| formula | theory | length of the new niobium–oxygen bond in the first reaction product [angstrom] | Nb-O Mayer BO (bond formed, product 1) | Hirshfeld charge of Nb in the first product [e] | H-O distance (new bond, second product) [angstrom] | Mayer's bond order for the new hydrogen-oxygen bond in the second-listed product |
|---|---|---|---|---|---|---|
| the gas-phase protolysis Nb(CH3O)5 + HCOOH → Nb(CH3O)4(HCOO) + CH3OH | ωB97X-D3(BJ) | 2.26 | 0.89 | 0.97 | 0.96 | 0.98 |